First-principles data

We ran DFT-PBE on Mo3C (#63) (at a pressure of 6 GPa) and found that its volume per atom is 12.7 A^3/atom.

We ran DFT-PBE on PbCdS2 (P3m1) (at 2 GPa) and found that its volume per atom is 29.3 A^3/atom.